Crystal & Space group & System & Functional & Remark & Result \\
\hline
substitutional Ni at the Ir site 4.4 Å below the Al/Ir-terminated IrAl(110) surface & - & - & r²SCAN+rVV10 on rescaled rev-vdW-DF2 geometries & the same calculation in rev-vdW-DF2 missed its lab check on pure metals & substitutional incorporation energy of Ni from its ferromagnetic elemental solid, with the displaced Ir placed in solid Ir 0.97 eV \\
SiMe3(NHSiMe3) adsorbed on dried amorphous SiO2, with strained, exposed Si and 1.4 free OH per nm² & - & coverage 0.69 per nm², intact & r²SCAN+rVV10 & one small patch, and a learned potential made the glass; the surface is metastable, as it has a lower form & net QTAIM charge of the adsorbate 0.09 e; change in vacuum level on adsorption -1.13 eV \\
reaction IrF* → Ir* + F* on Ir(211) precovered with 5.5 F per nm² & - & 1.09 nm² cell & rev-vdW-DF2 & this method missed its lab check on clean surfaces' barriers; the barrier may be too high, as the path starts above the reactants' lowest state & E$_{a}$ from the adsorbed reactant 1.62 eV; TS energy shift, covered minus clean surface, gas-referenced 1.59 eV \\
pair of neutral Ni and Br atoms in vacuum & - & lowest electronic state found, the interaction energy over the bare nuclei's repulsion & scalar-relativistic r²SCAN & not checked against measurements & screening function φ(1.2 Å) 0.00309; screening function φ(1.3 Å) 0.00198; screening function φ(1.4 Å) 0.00119; screening function φ(1.5 Å) 0.000632; screening function φ(1.6 Å) 0.000233; screening function φ(1.8 Å) -0.000241 \\
Si dangling bond (backed by three O) with added H near the interface of SiO2 on Si(001) (model 2) & - & 2.6 Å into the amorphous SiO2 from interface 1 & HISS & one site in one model; a lower structure may be missing; the same calculation in HSE06 missed its lab check & E$_{bind}$ of H (isolated-atom reference, positive = stable against loss of the atom), same charge 0 with and without the atom 4.32 eV; binding energy relative to an isolated H atom with the Fermi level at Si midgap (positive = bound) 4.32 eV; dissociation energy to release a free H atom with the Fermi level at the CBM of Si (positive if bound) 4.32 eV \\
pair of neutral Co and Kr atoms in vacuum & - & lowest electronic state found, relative to the separate atoms & scalar-relativistic LDA & not checked against measurements & V(r = 0.6 Å) 871.6 eV; V(r = 0.7 Å) 509.9 eV; V(r = 0.8 Å) 295.2 eV; V(r = 0.9 Å) 172.1 eV; V(r = 1 Å) 104.5 eV; V(r = 1.1 Å) 64.87 eV \\
reaction [VO$_{2}$(OH)$_{2}$]⁻(aq) ⇌ [VO$_{3}$(OH)]²⁻(aq) + H⁺(aq) & - & - & ωB97M-V/SMD//B3LYP-D4 with 12 explicit outer waters plus a DLPNO-CCSD(T) correction found without them & the same calculation in ωB97M-V/SMD missed its lab check; the method's mean absolute error on like measurements is 1.9 log units; a large T1 diagnostic & pKa (25 °C) 8.9 \\
fluorinated wurtzite ZnO(10-10), with 11.9 F per nm² & - & Cl atom (in ClMoO2; bonded to Mo) of reacted MoO2Cl2 (split into ClMoO2 (on F, O and Zn) and Cl (on Zn)), coverage 0.75 per nm² & HSE06 ΔSCF on r²SCAN+rVV10 geometries & not checked against measurements; the surface is metastable, as it has a lower form; other products may be lower & Cl 2p3/2 binding energy minus that of Cl bonded to Mo in gaseous MoO$_{2}$Cl$_{2}$ -0.57 eV \\
gaseous MoCl4(NCMe)2 & - & name: bis(acetonitrile)tetrachloromolybdenum & ωB97M-V//ωB97X-D3(BJ) & - & Mo 4d weight in the hole orbital created by vertical ionization 63 %; Cl 3p weight in the hole orbital created by vertical ionization 30 %; C 2p weight in the hole orbital created by vertical ionization 5 %; RMS radius of the orbital vacated by vertical ionization 1.8 Å \\
amorphous InGaZnO4 & - & O atom (bonded to 2 Ga and 1 Zn; 2.64 Å from the defect) at an O vacancy (charge +2; the missing O was bonded to 2 In and 1 Zn; nearest metals Zn at 2.1 Å, In at 2.2 Å, In at 2.4 Å, Ga at 3.1 Å and Ga at 3.4 Å) & r²SCAN & not checked against measurements; a learned potential made the glass; without the cell's charged background, about 0.2 eV higher per unit of positive charge; with the core hole its sign may differ & initial-state O 1s binding energy relative to the average for oxygen in the defect-free film -0.14 eV; initial-state O 1s core-level binding energy shift relative to the same atom in the defect-free structure 0.40 eV \\
bixbyite In2O3 & Ia-3 & interstitial Co & r²SCAN with HSE06 band edges & a lower state may be missing; a charge may not be stable; the carriers may be the host's own; a further charge may be stable & maximum stable charge state 4 e \\
one Mo adatom at the A step of Cu(111), the step with a square microfacet & - & - & transition-state theory on r²SCAN+rVV10 & this method missed its lab check on barriers; the adatom is metastable, as it's lower once it enters or rearranges the surface & ledge-diffusion hop rate per path along the step bottom at 25 °C 2.1e+08 s⁻¹; ledge-diffusion hop rate per path along the step bottom at 100 °C 1.4e+09 s⁻¹; ledge-diffusion hop rate per path along the step bottom at 250 °C 1.2e+10 s⁻¹; ledge-diffusion hop rate per path along the step bottom at 400 °C 3.9e+10 s⁻¹ \\